{"compound": "FeNi6Ge (iron nickel germanide)", "space_group": "Fm-3m", "method": "DFT (r2SCAN)", "net moment [μB per atom]": 0.76}
{"compound": "Pb4Hf3TeO13", "space_group": "R3m", "method": "DFT (r2SCAN)", "net moment [μB per atom]": 0.00}
{"compound": "NiTaO4", "space_group": "I41md", "method": "DFT (r2SCAN)", "net moment [μB per atom]": 0.17}
{"compound": "Zr5As2Te4", "space_group": "C2/m", "method": "DFT (r2SCAN)", "remark": "the magnetic order is undecided", "net moment [μB per atom]": 0.04}
{"compound": "Y2ZnN (yttrium zinc nitride)", "space_group": "Cmcm", "method": "DFT (r2SCAN)", "net moment [μB per atom]": 0.00}
{"compound": "Pt3Bi4Te2", "space_group": "P31m", "method": "r2SCAN+rVV10", "net moment [μB per atom]": 0.00}
{"compound": "Zr2AsO2", "space_group": "I4/mmm", "method": "DFT (r2SCAN)", "net moment [μB per atom]": 0.00}
{"compound": "L21 YAg2In", "method": "DFT (r2SCAN)", "net moment [μB per atom]": 0.00}
{"compound": "Ag2MgSiS4", "space_group": "I-42m", "method": "DFT (r2SCAN)", "net moment [μB per atom]": 0.00}
{"compound": "Ca3(BO3)2", "space_group": "Pnnm", "method": "DFT (r2SCAN)", "net moment [μB per atom]": 0.00}
{"compound": "Ba2IrZn intermetallic", "space_group": "R3m", "method": "r2SCAN+rVV10", "net moment [μB per atom]": 0.00}
{"compound": "η-Ti3NiAl2N", "method": "DFT (r2SCAN)", "net moment [μB per atom]": 0.00}
{"compound": "Nb3Ge2 (niobium germanide)", "space_group": "P4/mbm", "method": "DFT (r2SCAN)", "net moment [μB per atom]": 0.00}
{"compound": "NbFeGe (niobium iron germanide)", "space_group": "P-62m", "method": "DFT (r2SCAN)", "net moment [μB per atom]": 0.00}
{"compound": "K2Pb2O3 (potassium lead oxide)", "space_group": "I2_13", "method": "r2SCAN+rVV10", "net moment [μB per atom]": 0.00}
{"compound": "Na2MgSn intermetallic", "space_group": "P6_3/mmc", "method": "DFT (r2SCAN)", "net moment [μB per atom]": 0.00}